DFT results

| Formula | Symmetry | Method | Result |
|---|---|---|---|
| Sc6Rh5Al7 | P63/mcm, hexagonal | r2SCAN meta-GGA | perceptual lightness L* 77; a* value 2; colour coordinate b* 6; chroma C* 7 |
| ScNiRuZn | Pmmm, orthorhombic | r2SCAN meta-GGA | average QTAIM atomic volume of Sc 9.5 Å³; average QTAIM atomic volume of Ni 14.7 Å³; average QTAIM atomic volume of Ru 18.9 Å³; average QTAIM atomic volume of Zn 12.9 Å³ |
| ordered Ba0.2Sr0.8Tl | P4/mmm, tetragonal | r2SCAN meta-GGA | ⟨q_Bader⟩(Ba) 1.15 e; ⟨q_Bader⟩(Sr) 1.31 e; ⟨q_Bader⟩(Tl) -1.28 e |
| C14H10MnN6O4 | Cc | r2SCAN+rVV10 | electron DOS effective mass 7.2 m₀; effective density of states in the conduction band at 300 K 4.8e+20 cm⁻³; energy separation to the next conduction band of the same spin 0.01 eV; hole density-of-states effective mass 13 m₀; effective valence band density of states (300 K) 1.1e+21 cm⁻³; energy separation to the next valence band of the same spin 0.18 eV |
| Ba4AgIn3 | P4/mmm, tetragonal | r2SCAN meta-GGA | d ln M/d ln V 11.7; bulk modulus −V(∂P/∂V) 22.8 GPa |
| SbCl3 | Pnma, orthorhombic | r2SCAN+rVV10 | electron effective mass 1.20 m₀ |
| Zr3NbCu2 | P4/mmm, tetragonal | r2SCAN meta-GGA | calculated band-gap energy 0.00 eV |
| Sr4ZnIr3O12 | P-1 | r2SCAN meta-GGA | shortest Ir–O bond length 1.92 Å; shortest Zn–O bond length 2.05 Å; shortest Sr–O bond length 2.45 Å |
| Sc5CCl8 | C2/m, monoclinic | r2SCAN meta-GGA | C46 1.4 GPa |
| CsKHgF6 | P3m1, trigonal | r2SCAN shifted to the HSE06 gap | refractive index extrapolated to infinite wavelength 1.79; high-frequency dielectric constant 3.22; real part of the complex refractive index at 589 nm 1.93; Δn(λ → ∞) 0.106; birefringence (λ = 589 nm) 0.179; direct absorption onset at α = 1 μm⁻¹ 2.57 eV |
| C15H18N2O3 | P-1, triclinic | r2SCAN+rVV10 | shortest H–N bond length 1.04 Å; shortest C–H bond length 1.08 Å; shortest C–O bond length 1.23 Å; shortest O–N bond length 1.27 Å; shortest C–N bond length 1.32 Å; C–C nearest-neighbor distance 1.38 Å |
| BiAmO3 | C2/m | r2SCAN meta-GGA | E_form -2.25 eV per atom |
| Sc3Zr | P-6m2, hexagonal | r2SCAN meta-GGA | E_form 0.01 eV per atom |
| Eu2CuGe4O12 | P-1, triclinic | r2SCAN meta-GGA | mh* at 11° from [1−11] 2.1 m₀; mh* at 24° from [10−1] 5.6 m₀; hole effective mass at 17° from the b axis 22 m₀ |
| Mg2Au | Pnma, orthorhombic | r2SCAN meta-GGA | volume-normalized absorption cross section of a small nanosphere in water (400–700 nm) 16 μm²/μm³; volume-normalized absorption cross section of a small nanosphere in water (700–1350 nm) 2.2 μm²/μm³ |
| Sr8Fe3N8 | C2/m | r2SCAN meta-GGA | C46 2.2 GPa |